Simulation summary

Mg4NbS3O2 in Cm by HSE (remark: doubtful: the cell and its end members may not have kept one structure) -> energy of mixing from Mg4NbO5 and Mg4NbS5 in the I4/m structure 155.1 meV/atom